{"compound": "ScPTe", "space_group": "Pmm2", "method": "r²SCAN+rVV10", "main component Vzz of the EFG tensor at Sc [×10²¹ V/m²]": 2.01, "EFG asymmetry (Sc)": 0.14, "Sc NQCC (absolute value) [MHz]": 10.7, "highest nuclear quadrupole resonance frequency of scandium [MHz]": 2.29, "main component Vzz of the EFG tensor at Te [×10²¹ V/m²]": -9.61, "EFG asymmetry (Te)": 0.93}
{"compound": "K2LiS3C3N3", "space_group": "Pna2_1", "method": "r2SCAN", "mean Bader charge on potassium atoms [e]": 0.86, "mean Bader charge on lithium atoms [e]": 0.90, "mean Bader charge on carbon atoms [e]": 0.53, "mean Bader charge on nitrogen atoms [e]": -1.50, "mean Bader charge on sulfur atoms [e]": 0.09}
{"compound": "RuRhLa2O8", "space_group": "P-1", "method": "r²SCAN shifted to the HSE06 gap", "static refractive index n(0)": 2.70, "clamped-ion dielectric permittivity ε(∞)": 7.27, "refractive index at 589 nm": 3.02, "zero-frequency electronic birefringence Δn(0)": 0.597, "Δn(589 nm)": 1.198, "direct absorption edge (α = 1 μm⁻¹) [eV]": 1.30}
{"compound": "AgAu4Sn", "space_group": "C2/m", "method": "r2SCAN", "second-order elastic constant C46 [GPa]": -5.7}
{"compound": "CsCuTe", "space_group": "C2/m", "method": "r²SCAN+rVV10", "splitting of the top two valence bands [eV]": 0.69}
{"compound": "ordered YMg0.75Cd0.25", "space_group": "P4/mmm", "method": "r2SCAN", "reflectance (λ = 450 nm) [%]": 53, "reflectance (λ = 550 nm) [%]": 52, "reflectance (λ = 633 nm) [%]": 52, "reflectance (λ = 650 nm) [%]": 53}
{"compound": "AuCu3Zr4", "space_group": "Pmm2", "method": "r2SCAN", "net magnetization [T]": 0.013, "P(EF) [%]": -4}
{"compound": "C8H24FeGe4N2S10", "space_group": "I-4", "method": "HSE06", "calculated band gap [eV]": 3.04}
{"compound": "Ga3CoTi2", "space_group": "P6_3/mmc", "method": "r2SCAN", "4p orbital population per Ga atom (occupied states)": 2.5, "barycentre of the filled part of the Ga 4p band referenced to the Fermi energy [eV]": -3.85}
{"compound": "Al2MnI6Br2", "space_group": "C2/m", "method": "r²SCAN+U+rVV10", "Al NQCC (absolute value) [MHz]": 4.85, "highest nuclear quadrupole resonance frequency of aluminum [MHz]": 1.44, "main component Vzz of the EFG tensor at Br [×10²¹ V/m²]": 30.7, "EFG asymmetry (Br)": 0.04, "Br NQCC (absolute value) [MHz]": 229, "highest nuclear quadrupole resonance frequency of bromine [MHz]": 114}
{"compound": "C14H15NO3", "space_group": "P21", "method": "r²SCAN+rVV10", "second-order elastic constant C46 [GPa]": 1.2}
{"compound": "NiAg3Br2F6", "space_group": "C2/m", "method": "r²SCAN+U", "mean Bader charge on silver atoms [e]": 0.89, "mean Bader charge on nickel atoms [e]": 1.70, "mean Bader charge on bromine atoms [e]": -0.21, "mean Bader charge on fluorine atoms [e]": -0.66}